Calculated properties

When gaseous Co(CO)2(NO)(NH3)⁻ (doublet, in loosely held pieces, anion of: amminedicarbonyl(nitrosyl)cobalt) is calculated with ωB97X-D3(BJ), the minimum Co-C distance is 1.758 Å and the minimum Co-N distance is 1.711 Å.